DFT results

Sr4PbSe5 (I4/m) by r2SCAN+rVV10 => computed smallest direct gap 2.508 eV
Al5Co4Si (P-1, triclinic), Ga replacing Co (12-fold site), substitution level 1/12 by WC => density of states within about 0.4 eV of the Fermi level 0.569 states/eV per atom
GeTh2 (I4/mcm, tetragonal), (101)-oriented surface, film 9.3 angstroms in thickness by r2SCAN+rVV10 => work function 3.11 eV
O2SW (Cmmm, orthorhombic) by GGA-PBEsol => energy of formation -1.24 eV/atom
Co3Mo2Si4 (Imm2, orthorhombic) by r²SCAN => volume 13.5 Å³/atom
MgPtSn (P-62m, hexagonal), (10-10)-oriented surface, film 17.2 angstroms in thickness by LDA (remark: doubtful) => density of states within about 0.2 eV of the Fermi level 0.349 states/eV per atom
BiCuF2S (Cmcm, orthorhombic) by HISS+SOC => computed smallest direct gap 3.353 eV
Ca7Sn2GeN2 (Cmmm), neutral Ca vacancy (site 3 of 4), 24-atom cell by r2SCAN+SOC => density of states within about 0.4 eV of the Fermi level 0.398 states/eV per atom